Simulation summary

At the vdW-DF-cx level, Hf3CaSrO8 (Cm) (remark: doubtful: it includes the strain energy of another functional's geometry) shows an alloy formation enthalpy from the C2/m parent compounds Ca2Hf3O8 and Sr2Hf3O8 of 4.228 meV per atom.